{"formula": "RbK3Cu2As2", "sg": "Pm", "case": "neutral Rb vacancy, 32-atom cell", "xc": "DFT (PBEsol)", "remark": "doubtful", "net spin moment of the cell [μB]": 0.479, "largest spin moment on one atom [μB]": 0.043}
{"formula": "Mo3Ni2O8", "sg": "P63mc", "case": "Au_Ni (6-fold site), 1 out of 4", "xc": "r²SCAN+rVV10", "remark": "doubtful: the moment doesn't fit the electron count, so bands are partly filled on this k-mesh", "net spin moment of the cell [μB]": 6.36, "largest spin moment on one atom [μB]": 1.655}
{"formula": "manganese sulfide", "sg": "I-4m2", "case": "Cr_Mn, 1 out of 16", "xc": "DFT (PBEsol)", "net spin moment of the cell [μB]": 1, "largest spin moment on one atom [μB]": 3.768}
{"formula": "Sr2PdO4", "sg": "Pbam", "case": "N substituting for O (next to 1 Pd), 1 in 16", "xc": "DFT (PBEsol)", "net spin moment of the cell [μB]": 1, "largest spin moment on one atom [μB]": 0.590}
{"formula": "InCa3N3", "sg": "Cmcm", "case": "neutral Vac_Ca (site 2 of 2), 28-atom host supercell", "xc": "DFT (PBEsol)", "remark": "doubtful: the moment doesn't fit the electron count, so bands are partly filled on this k-mesh", "net spin moment of the cell [μB]": 1.487, "largest spin moment on one atom [μB]": 0.263}
{"formula": "CaIrO3-type magnesium metagermanate", "case": "Mo_Mg, 1 out of 6", "xc": "r²SCAN+D3(BJ)-ATM", "remark": "doubtful: the moment doesn't fit the electron count, so bands are partly filled on this k-mesh", "net spin moment of the cell [μB]": 2.161, "largest spin moment on one atom [μB]": 1.400}
{"formula": "Ga2SrB2O7", "sg": "Cmcm", "case": "neutral Vac_Ga, 48-atom host supercell", "xc": "PBEsol+D3(BJ)", "net spin moment of the cell [μB]": 3, "largest spin moment on one atom [μB]": 0.793}
{"formula": "Bi3AgO4Br2", "sg": "Amm2", "case": "Pb_Bi (site 2 of 3), 1 out of 9", "xc": "PBEsol+D3(BJ)", "net spin moment of the cell [μB]": 1, "largest spin moment on one atom [μB]": 0.378}
{"formula": "Ba3V2O8", "sg": "R-3m", "case": "Er substituting for V, 1 in 8", "xc": "DFT (PBEsol)", "net spin moment of the cell [μB]": 5, "largest spin moment on one atom [μB]": 3.120}
{"formula": "3R-copper aluminum oxide", "case": "Ru_Al, 1 out of 7", "xc": "optB88-vdW", "net spin moment of the cell [μB]": 1, "largest spin moment on one atom [μB]": 0.752}
{"formula": "double perovskite strontium aluminum tantalate", "case": "In_Ta, 1 out of 4", "xc": "MS0", "remark": "doubtful", "net spin moment of the cell [μB]": 1.999}
{"formula": "TiLu2MgO6", "sg": "P21/c", "case": "neutral Vac_Ti, 40-atom host supercell", "xc": "TASK", "net spin moment of the cell [μB]": 4, "largest spin moment on one atom [μB]": 0.603}